Simulation summary

Q: What does r²SCAN give for a Ge_La center in hexagonal La2O3 [P-3m1] (total magnetic moment 1 μB for q = 0 and 0 μB for q = -1, metastable configuration at q = -1) (remark: one charge is never the lowest (negative U); this method missed its lab check)?
A: The transition level ε(0/1−) measured from the VBM is 2.20 eV and the transition level ε(0/1−) measured down from the CBM is 2.02 eV.